PET-MAD-S 1.6 (machine-learned potential) predicts that monoclinic Mg₂GeSnN₄ (space group Pc) has a shear modulus (Hill average) of 77.70 GPa, a Young's modulus (Hill average) of 196.4 GPa and a highest zone-centre vibration of the computed cell of 726.4 cm⁻¹.
optB88-vdW predicts that Sr2LaRuO6 (space group R-3) (remark: doubtful: the gap is so narrow that the bands may be inverted) has a hole mass (harmonic mean over directions) of 3.850 m_e.
PBEsol predicts that a neutral gallium vacancy defect (site 2 of 2) in monoclinic In₂Ga₂AlAs₅ (space group Cm) (30-atom cell) has a calculated gap between filled and empty levels of 0.000 eV.
LDA predicts that the orthorhombic CrWB₂(010) surface (space group Amm2) (6.1 Å film) (remark: doubtful) has a mean distance to the nearest neighbour of 1.964 Å, a distance between the film's outermost nuclei of 4.556 Å and a shortest distance between two atoms of 1.720 Å.
r²SCAN gives a neutral oxygen vacancy defect (site 4 of 4) in tetragonal Ba₃HfSn₂O₉ (space group P4/mmm) (30-atom cell) a mean outward shift of the defect site's first shell of neighbours of -0.075 Å and a largest shift of a host atom of 0.075 Å.
PBEsol predicts that MgZn3S4 (space group Pmn21) has a lattice constant a of 3.832 Å, a lattice constant b of 13.38 Å, a lattice constant c of 6.249 Å, a density of 3.616 g/cm³, a mean distance to the nearest neighbour of 2.334 Å and a shortest distance between two atoms of 2.321 Å.
PET-MAD-S 1.6 (machine-learned potential) predicts that Pb2PF (space group R-3m) has a volume of 22.7 Å³/atom.
r²SCAN gives a (111) film of PtNi3 (about 8 Å thick, with Ge for the outermost Pt) a calculated band gap of 0.00 eV.
PBE+D4 gives a 2D form of rhombohedral Sb₂SeTe₂ (space group R3m) (1 layer) a cleavage energy of 0.55 J/m2.
PBE gives the (110) surface of Fe2PtPd (space group Pmmm) (4.4 Å film) a mean distance to the nearest neighbour of 2.539 Å, a distance between the film's outermost nuclei of 2.341 Å and a shortest distance between two atoms of 2.491 Å.
PBE+D3(BJ) predicts that the orthorhombic BiSbSe₃(100) surface (space group Pnma) (17.4 Å film) has a calculated smallest direct gap of 1.100 eV.
PBE gives monoclinic Pt₅SSe₅Te₄ (space group Cm) a density of states within about 0.4 eV of the Fermi level of 0.297 states/eV per atom.
PBE predicts that trigonal LaY₂Al₃O₉ (space group P3̄m1) has a mean electron mass of 0.51 m_e.
LAK gives orthorhombic BaSrTiSnO₆ (space group Pmmm) (remark: doubtful: it includes the strain energy of another functional's geometry) an energy of formation of -2.96 eV/atom.
PBE predicts that a (100) film of InSb (about 12 Å thick) has a calculated band gap of 0.00 eV.
PBEsol predicts that the hexagonal Ti₄HgPbC₂(112̄0) surface (space group P6̄m2) (7.8 Å film) has a calculated band gap of 0.00 eV.